1. inverse spinel NiGa<sub>2</sub>O<sub>4</sub> (space group Imma): r2SCAN+U shifted to the HSE06 gap energy at which direct absorption first reaches 1 per micrometre 4.48 eV, computed offset of the absorption onset above the band gap 1.36 eV, energy at which direct absorption first reaches 10 per micrometre 5.11 eV, direct absorption coefficient at 589 nm 0.00 per μm, ideal solar cell efficiency for a 0.5 μm thick absorber with direct absorption only 0.2 %
2. C<sub>11</sub>H<sub>12</sub>ClO<sub>4</sub>P (space group P-1): r2SCAN+rVV10 shifted to the HSE06 gap energy at which direct absorption first reaches 1 per micrometre 3.53 eV, computed offset of the absorption onset above the band gap 0.01 eV, energy at which direct absorption first reaches 10 per micrometre 4.05 eV, direct absorption coefficient at 589 nm 0.00 per μm, ideal solar cell efficiency for a 0.5 μm thick absorber with direct absorption only 1.1 %
3. BiMnO(PO<sub>4</sub>) (space group P-1): r2SCAN+U shifted to the HSE06 gap energy at which direct absorption first reaches 1 per micrometre 4.24 eV, computed offset of the absorption onset above the band gap 0.15 eV, energy at which direct absorption first reaches 10 per micrometre 5.35 eV, direct absorption coefficient at 589 nm 0.00 per μm, ideal solar cell efficiency for a 0.5 μm thick absorber with direct absorption only 0.0 %
4. Ca(NH<sub>2</sub>SO<sub>3</sub>)<sub>2</sub>·4H<sub>2</sub>O (space group C2/c): r2SCAN+rVV10 shifted to the HSE06 gap energy at which direct absorption first reaches 1 per micrometre 8.01 eV, computed offset of the absorption onset above the band gap 1.23 eV, energy at which direct absorption first reaches 10 per micrometre 9.00 eV, direct absorption coefficient at 589 nm 0.00 per μm, ideal solar cell efficiency for a 0.5 μm thick absorber with direct absorption only 0.0 %